Task: estimate the r2SCAN meta-GGA result for the Σ11 (113) symmetric tilt grain boundary about the [1-10] axis in fluorite CoSi2, with Mo substituting for Co (1.07 solute atoms per nm²).
Answer: shortest Mo-Si contact 2.48 angstrom, shortest Mo-Co contact 2.81 angstrom and solute-induced expansion normal to the boundary (relative to the clean boundary) 0.07 angstrom